Calculated properties

Si(100)-(2×1), with one H on each dimer atom, after adding 5.1 HCl per nm², one impact of a neutral 25 eV Ar atom, incident along the normal, aimed at a point 0.1 Å from the highest Si atom, on a line that passes 1.65 Å from Cl 1.1 Å above the top and 0.10 Å from Si at the top, slab at 0 K by PBEsol on r2SCAN geometries (remark: not checked against measurements; one trajectory, not a mean) → net impact-induced energy change after slab relaxation, counting departed species at rest and taking the unimpacted slab plus free projectile as zero 4.97 eV
Si₀.₅Ge₀.₅(100)-(2×1):Cl surface with one Cl bonded to each dimer atom, one impact of a neutral 35 eV Ar atom, 0° incidence, targeted 0.1 Å from the highest atom, which is Cl, passing 0.10 Å from Cl 2.0 Å over the top and 0.75 Å from Ge level with the top, 0 K slab by RPBE on r2SCAN geometries (remark: not checked against measurements; a longer run might end differently; one trajectory, not a mean) → net impact-induced energy change after slab relaxation, counting departed species at rest and taking the unimpacted slab plus free projectile as zero 4.92 eV